* initially bare Al(110), then modified (added O: 1.1 per nm²), recoil ejection of AlO from the surface, kick along the outward normal to the group AlO as a whole with ligands that it shared with its neighbours, which has 6 Al-Al and 2 O-Al bonds to the surface and whose Al lies 0.43 Å below the highest atom, 0.90 nm² cell at 0 K, one trajectory after a recoil of 6.105 eV, the departing fragment being the kicked atoms with any ligands that hung on them, less any that have broken away: r2SCAN molecular dynamics KE_⊥ of the departing fragment at 103.42 fs 1.19 eV, KE_⊥ of the departing fragment at 127.47 fs 0.55 eV, KE_⊥ of the departing fragment at 186.27 fs 0.09 eV
* initially bare W(110), then modified (added H: 1.2 per nm²), recoil ejection of WH from the surface, kick along the outward normal to the group WH as a whole with ligands that it shared with its neighbours, which has 10 W-W and 2 H-W bonds to the surface and whose W lies 1.10 Å below the highest atom, 0.85 nm² cell at 0 K, one trajectory after a recoil of 10.74 eV, the departing fragment being the kicked atoms with any ligands that hung on them, less any that have broken away: r2SCAN molecular dynamics KE_⊥ of the departing fragment at 16.19 fs 9.49 eV, KE_⊥ of the departing fragment at 33.79 fs 7.76 eV, KE_⊥ of the departing fragment at 51.39 fs 6.16 eV, KE_⊥ of the departing fragment at 73.39 fs 4.25 eV, KE_⊥ of the departing fragment at 99.39 fs 2.72 eV, KE_⊥ of the departing fragment at 131.92 fs 1.58 eV
* ZrO2(-111) (monoclinic), bare then modified, O ⟶ 2 F at 10.5 nm⁻², recoil ejection of ZrF from the surface, collective outward surface-normal recoil of 19.78 eV on ZrF with its co-shared ligands, 3 Zr-O, 4 Zr-F and 1 F-Zr substrate bonds, Zr 4.33 Å below the highest atom, 1.33 nm² cell, 0 K, one trajectory, ejecta = kicked atoms and ligands that came along, less those that separated: r2SCAN molecular dynamics (remark: may be off, as the trajectory didn't conserve energy well) KE_⊥ of the departing fragment at 84.69 fs 5.82 eV, KE_⊥ of the departing fragment at 101.42 fs 3.88 eV, KE_⊥ of the departing fragment at 123.56 fs 1.62 eV, KE_⊥ of the departing fragment at 160.08 fs 0.93 eV, KE_⊥ of the departing fragment at 193.18 fs 1.39 eV, KE_⊥ of the departing fragment at 231.7 fs 0.75 eV
* hydroxylated monoclinic HfO2(-111), with 2.3 terminal OH, 2.3 bridging OH and 2.3 H2O per nm², recoil ejection of Hf from the surface, kick along the outward normal to the Hf atom, which has 6 Hf-O bonds to the surface and lies 2.31 Å below the highest atom, 1.31 nm² cell at 0 K, one trajectory after a recoil of 20.85 eV, the departing fragment being the kicked atoms with any ligands that hung on them, less any that have broken away: r2SCAN molecular dynamics (remark: may be off, as the trajectory didn't conserve energy well) KE_⊥ of the departing fragment at 11.8 fs 18.56 eV, KE_⊥ of the departing fragment at 23.8 fs 14.55 eV, KE_⊥ of the departing fragment at 35.8 fs 11.02 eV, KE_⊥ of the departing fragment at 52.3 fs 7.68 eV, KE_⊥ of the departing fragment at 70.3 fs 5.83 eV, KE_⊥ of the departing fragment at 94.3 fs 3.06 eV
* H-terminated Si(100)-(2×1) (initially one H per dimer atom) with 6.8 H atoms per nm² replaced by I, recoil ejection of SiI from the surface, kick along the outward normal to the group SiI as a whole, which has 3 Si-Si bonds to the surface and whose Si lies 2.45 Å below the highest atom, 1.18 nm² cell at 0 K, one trajectory after a recoil of 27.43 eV, the departing fragment being the kicked atoms with any ligands that hung on them, less any that have broken away: r2SCAN molecular dynamics KE_⊥ of the departing fragment at 67.3 fs 19.17 eV, KE_⊥ of the departing fragment at 77.73 fs 18.58 eV, KE_⊥ of the departing fragment at 88.36 fs 18.09 eV, KE_⊥ of the departing fragment at 134.21 fs 2.04 eV, KE_⊥ of the departing fragment at 147.35 fs 2.16 eV
* initially bare amorphous InGaZnO4, then modified (O replaced by 2 Br: 3.4 per nm²), recoil ejection of InBr from the surface, kick along the outward normal to the group InBr as a whole, which has 3 In-O and 2 In-Br bonds to the surface and whose In lies 1.86 Å below the highest atom, 1.16 nm² cell at 0 K, one trajectory after a recoil of 8.879 eV, the departing fragment being the kicked atoms with any ligands that hung on them, less any that have broken away: r2SCAN molecular dynamics (remark: a learned potential made the glass) KE_⊥ of the departing fragment at 20.04 fs 7.67 eV, KE_⊥ of the departing fragment at 38.04 fs 6.11 eV, KE_⊥ of the departing fragment at 59.04 fs 4.54 eV, KE_⊥ of the departing fragment at 86.04 fs 3.13 eV, KE_⊥ of the departing fragment at 116.04 fs 2.18 eV, KE_⊥ of the departing fragment at 152.04 fs 1.50 eV